Computed values

When AgGaTeSe (Cc, no. 9) is calculated with r²SCAN and r²SCAN+rVV10 (remark: signs depend on the cell's orientation), the Pockels coefficient r62 is 0.79 pm/V, the Pockels coefficient r21 is 0.68 pm/V, the Pockels coefficient r11 is 0.68 pm/V and the Pockels coefficient r33 is -0.22 pm/V.

When M'-ErTaO4 is calculated with r2SCAN meta-GGA, the 1D u_rms(Er) at 0 K is 0.029 Å, the 1D u_rms(Ta) at 0 K is 0.026 Å and the 1D u_rms(O) at 0 K is 0.053 Å.

When CuMgO2 (Cmme, no. 67) (evaluated at temperature T = 300 K) is calculated with r2SCAN meta-GGA, the a-axis phonon thermal conductivity κph is 20 W/m·K, the κL along b is 20 W/m·K and the κL along c is 18 W/m·K.

We ran r²SCAN+U on HfMoO4 (C2/m, no. 12) and found that its vibrational Helmholtz energy A_vib at 50 K is 67 meV/atom, its vibrational Helmholtz energy A_vib at 100 K is 66 meV/atom, its vibrational Helmholtz energy A_vib at 200 K is 57 meV/atom, its vibrational Helmholtz energy A_vib at 298 K is 42 meV/atom, its vibrational Helmholtz energy A_vib at 600 K is -43 meV/atom and its vibrational Helmholtz energy A_vib at 1000 K is -210 meV/atom.

When SnNbF7 (P21/m, no. 11) is calculated with r²SCAN and r²SCAN+rVV10 (remark: has imaginary modes), the high-frequency dielectric constant is 3.17, the refraction index is 1.78, the Δn is 0.037, the below-bandgap Fresnel reflectance is 0.079, the electronic contribution to the polarizability is 11.9 Å³ per formula unit and the highest longitudinal-optic (LO) polar mode frequency is 712 1/cm.

We ran r2SCAN meta-GGA on BaGeF6 (R-3m, no. 166) and found that its mean optical dielectric constant is 2.25.

We ran r²SCAN+rVV10 on Sn2WO5 (P21/c) (at 300 K) and found that its heat-carrier mean free path (median) is 17 nm, its median phonon group velocity (heat-carrying modes) is 1.6 km s⁻¹ and its median lifetime of heat-carrying phonons is 9.6 ps.

We ran HSE06 + spin-orbit coupling on hole transport in GeSi2As3 (C2/m, no. 12) and found that its absolute Seebeck coefficient S(T = 900 K) at doping level N = 1e+18 cm⁻³ is 614 uV/K, its absolute Seebeck coefficient S(T = 900 K) at doping level N = 1e+19 cm⁻³ is 422 uV/K, its absolute Seebeck coefficient S(T = 900 K) at doping level N = 1e+20 cm⁻³ is 224 uV/K and its absolute Seebeck coefficient S(T = 900 K) at doping level N = 1e+21 cm⁻³ is 53 uV/K.

When CaAg2O4 (I41/a, no. 88) (evaluated at temperature T = 600 K) is calculated with r2SCAN meta-GGA, the lattice component of thermal conductivity (κl) is 5.5 W/m·K, the monoisotopic lattice thermal conductivity is 5.5 W/m·K, the lattice thermal conductivity κL for 100 nm grains is 4.1 W/m·K, the phonon thermal diffusivity is 1.8 mm²/s, the isochoric volumetric heat capacity is 3.06 MJ/(m³ K) and the heat-capacity-weighted anharmonic linewidth-to-frequency ratio in percent is 2.5.

We ran r2SCAN meta-GGA on Nb7Co6 μ phase (remark: without LO-TO splitting) and found that its top zone-centre optical mode is 313 1/cm.

We ran r²SCAN + spin-orbit coupling on rhombohedral BiI3 (R-3) and found that its undoped thermopower S at 900 K with relaxation time inversely proportional to the DOS is -799 uV/K.

We ran r2SCAN meta-GGA on ScAlO3 (R-3, no. 148) (evaluated at temperature T = 300 K) and found that its 50% quantile of the κL-weighted phonon frequency distribution is 111 1/cm and its 90% quantile of the κL-weighted phonon frequency distribution is 321 1/cm.